Calculated properties

cubic WS₂ in No. 227
functional: SevenNet-0 (machine-learned potential)
lowest Γ-point phonon frequency excluding acoustic modes (imaginary reported as negative): -74.90 cm⁻¹

rhombohedral GaYO₃ in No. 167, with the lattice vectors of YAlO₃
functional: PBE
lowest Γ-point phonon frequency excluding acoustic modes (imaginary reported as negative): -90.76 cm⁻¹
average electronic part of the relative permittivity: 4.501
n∞ (orientational average): 2.122
birefringence (ne − no): -0.075

CrBr₃, nanosheet
functional: MACE-MPA-0 (machine-learned potential)
lowest Γ-point phonon frequency excluding acoustic modes (imaginary reported as negative): 63.94 cm⁻¹

HfZrN2 in P4/mmm
functional: PBE
lowest Γ-point phonon frequency excluding acoustic modes (imaginary reported as negative): 171.5 cm⁻¹

trigonal Ga₃InB₂P₆ in No. 156
functional: PET-OMAD-S (machine-learned potential)
lowest Γ-point phonon frequency excluding acoustic modes (imaginary reported as negative): 41.57 cm⁻¹

orthorhombic ReW in No. 65, under biaxial strain of +2% in the (100) plane, other dimensions fixed
functional: PBE
remark: doubtful: differences from other cells or methods may come from unequal k-meshes, smearings or other settings
lowest Γ-point phonon frequency excluding acoustic modes (imaginary reported as negative): 84.24 cm⁻¹

tetragonal NiK₂O₂ in No. 139, under biaxial strain of -3% in the (001) plane, other dimensions fixed
functional: PBEsol
lowest Γ-point phonon frequency excluding acoustic modes (imaginary reported as negative): 89.32 cm⁻¹

trigonal Zn₃SSe₂ in No. 156, under uniaxial strain of +0.5% in the [1-100] direction
functional: PBEsol
lowest Γ-point phonon frequency excluding acoustic modes (imaginary reported as negative): 47.82 cm⁻¹
average electronic part of the relative permittivity: 6.982
n∞ (orientational average): 2.642

cubic SnAuAg₂ in No. 216
functional: PET-MAD-S 1.6 (machine-learned potential)
lowest Γ-point phonon frequency excluding acoustic modes (imaginary reported as negative): 63.13 cm⁻¹

trigonal Ga₃InSc₂N₆ in No. 157
functional: PET-OMat-S (machine-learned potential)
lowest Γ-point phonon frequency excluding acoustic modes (imaginary reported as negative): 117.4 cm⁻¹

monoclinic AgNaI₂O₆ in No. 7
functional: MACE-MPA-0 (machine-learned potential)
remark: doubtful: it relaxed to a cell whose proportions differ from the given one's by over 8%
lowest Γ-point phonon frequency excluding acoustic modes (imaginary reported as negative): 24.97 cm⁻¹

tetragonal Pt₂Si, +1% isotropic strain within the (001) plane
functional: PBEsol
lowest Γ-point phonon frequency excluding acoustic modes (imaginary reported as negative): 143.3 cm⁻¹

PtCu2Al3 in Fmm2
functional: MACE-MPA-0 (machine-learned potential)
lowest Γ-point phonon frequency excluding acoustic modes (imaginary reported as negative): 35.92 cm⁻¹

Al4Sb3As in P-43m
functional: PBE
lowest Γ-point phonon frequency excluding acoustic modes (imaginary reported as negative): 69.11 cm⁻¹

tetragonal HgLa₄MgSe₈ in No. 82
functional: PET-MAD-S 1.6 (machine-learned potential)
lowest Γ-point phonon frequency excluding acoustic modes (imaginary reported as negative): -82.89 cm⁻¹

tetragonal TaScO₄ in No. 115
functional: MACE-MPA-0 (machine-learned potential)
lowest Γ-point phonon frequency excluding acoustic modes (imaginary reported as negative): -121.4 cm⁻¹

tetragonal NbLaO₄
functional: PET-MAD-S 1.6+D3(BJ) (machine-learned potential)
lowest Γ-point phonon frequency excluding acoustic modes (imaginary reported as negative): 76.17 cm⁻¹

hexagonal Ca₂SSe in No. 187
functional: PBEsol
lowest Γ-point phonon frequency excluding acoustic modes (imaginary reported as negative): 99.91 cm⁻¹

tetragonal Cd₃AgRu₃Co in No. 99
functional: PET-OMat-S (machine-learned potential)
lowest Γ-point phonon frequency excluding acoustic modes (imaginary reported as negative): 71.43 cm⁻¹

orthorhombic Ti₃ZrO₈ in No. 65, +1.5% shear, axes [100] and [010]
functional: SevenNet-l3i5 (machine-learned potential)
lowest Γ-point phonon frequency excluding acoustic modes (imaginary reported as negative): -138.4 cm⁻¹

Mo2Se3Te in P3m1, -3% biaxial strain in the (0001) plane, other dimensions held
functional: PBE+D3(BJ)
lowest Γ-point phonon frequency excluding acoustic modes (imaginary reported as negative): 35.15 cm⁻¹

trigonal Zn₄S₂SeTe in No. 156
functional: Stillinger-Weber (force field)
lowest Γ-point phonon frequency excluding acoustic modes (imaginary reported as negative): 53.24 cm⁻¹

HfS2 in P-3m1, on the lattice of HfSe2
functional: LDA
lowest Γ-point phonon frequency excluding acoustic modes (imaginary reported as negative): 144.3 cm⁻¹

orthorhombic VWHf₂O₈ in No. 65
functional: PET-OMat-S (machine-learned potential)
lowest Γ-point phonon frequency excluding acoustic modes (imaginary reported as negative): 71.79 cm⁻¹

In2PAs in R3m
functional: PBE
lowest Γ-point phonon frequency excluding acoustic modes (imaginary reported as negative): 47.99 cm⁻¹

monoclinic Ni₂PdTiSi₄ in No. 6
functional: PET-OMat-S (machine-learned potential)
lowest Γ-point phonon frequency excluding acoustic modes (imaginary reported as negative): 122.1 cm⁻¹

rock-salt TiN, +1.5% [110] uniaxial strain, lateral dimensions fixed
functional: MEAM (force field)
lowest Γ-point phonon frequency excluding acoustic modes (imaginary reported as negative): 450.9 cm⁻¹

tetragonal Zn₂Cu₃S₅ in No. 139
functional: SevenNet-l3i5 (machine-learned potential)
lowest Γ-point phonon frequency excluding acoustic modes (imaginary reported as negative): 43.71 cm⁻¹

monoclinic PtSnS₄ in No. 10
functional: PBE+D3(BJ)
lowest Γ-point phonon frequency excluding acoustic modes (imaginary reported as negative): 101.0 cm⁻¹

TiMoAl4 in Amm2
functional: PET-OMAD-S (machine-learned potential)
lowest Γ-point phonon frequency excluding acoustic modes (imaginary reported as negative): 160.1 cm⁻¹

trigonal ZnHgS₂ in No. 156, at 2 GPa
functional: MACE-MPA-0 (machine-learned potential)
lowest Γ-point phonon frequency excluding acoustic modes (imaginary reported as negative): 45.83 cm⁻¹

alpha-quartz SiO₂, +1.2% isotropic strain within the (0001) plane
functional: PBEsol
lowest Γ-point phonon frequency excluding acoustic modes (imaginary reported as negative): 113.3 cm⁻¹
average electronic part of the relative permittivity: 2.450
n∞ (orientational average): 1.565
birefringence (ne − no): 0.006
experiment: unstrained SiO2 (quartz, P3121): refractive index 1.543 (single crystal, at 755 nm), size of the birefringence 0.009 (approximate value); unstrained SiO2 (α-quartz, P3121): electronic permittivity 2.4